Simulation summary

When Mn₂GeSe₄ (Cmmm) (keeping the Mn₂SnSe₄ lattice) is calculated with hybrid DFT (HSE06) (remark: doubtful), the calculated minimum vertical band gap is 0.943 eV.

When Li₂H₄O₂BrI (Pmm2) is calculated with hybrid DFT (HSE06), the calculated minimum vertical band gap is 4.941 eV.

When beryllium cadmium zinc telluride (BeCdZn₂Te₄) (P4̄m2) is calculated with PBE0, the calculated minimum vertical band gap is 2.966 eV.

We ran HSEsol on InAlPSb (P2221) and found that its calculated minimum vertical band gap is 0.931 eV, its harmonic average of the effective mass of holes over crystal directions is 0.185 m0, its shear modulus (VRH average) is 33.80 GPa, its Hill Young's modulus E_H is 86.63 GPa, its ν (Hill average) is 0.281 and its Vickers hardness (empirical model) is 5.104 GPa.